Calculated properties

LiPd$_2$Cu$_2$ (I4/mmm) by r²SCAN -> electrical resistivity of a square nanowire 8 nm wide at 300 K (r2SCAN) 12.5 μΩ cm
Mg$_7$AlTi$_{16}$O$_{32}$ (P-43m) by r²SCAN -> volumetric mass density 4.06 g/cc, E$_{hull}$ (compound itself excluded from the hull) 12 meV/atom, atomisation energy per atom 6.35 eV/atom
1T-rhodium ditelluride (P-3m1) by r²SCAN+rVV10 -> volumetric mass density 8.26 g/cc, E$_{hull}$ (compound itself excluded from the hull) 38 meV/atom, atomisation energy per atom 4.05 eV/atom, density of states at the Fermi level 0.53 per eV per atom [expt.: density = 8.26 g/cm³ (X-ray density)]
YAlF$_6$ (R-3) by r²SCAN -> net spin moment 0.0 μ_B/atom
LiNbO3-type ZnSnO3 (R3c) by G0W0 from r²SCAN (with r²SCAN's spin-orbit coupling added) -> calculated minimum direct band gap (G0W0+SOC) 3.56 eV, calculated energy difference between the lowest direct and fundamental quasiparticle gaps (G₀W₀ including spin–orbit coupling) 0.00 eV
KSrTiTaO6 (Cm) by r²SCAN+rVV10 -> volumetric mass density 6.05 g/cc, E$_{hull}$ (compound itself excluded from the hull) 13 meV/atom, atomisation energy per atom 6.54 eV/atom
KNa2PO4 (Pmn21) by r²SCAN -> max. k_t² 3.6 %, highest longitudinal piezoelectric charge constant 19.5 pC/N, highest longitudinal piezoelectric stress constant 0.38 C/m², max. clamped-film piezoelectric constant e31,f 0.66 C/m², highest longitudinal piezoelectric g constant 274.1 mV m/N, (e$_{31}$,f²/ε)_max 6.8 GPa
Tl$_2$Ti$_2$O$_7$ (Fd-3m) by r²SCAN -> volumetric mass density 7.87 g/cc, E$_{hull}$ (compound itself excluded from the hull) 85 meV/atom, atomisation energy per atom 5.13 eV/atom, density of states at the Fermi level 0.03 per eV per atom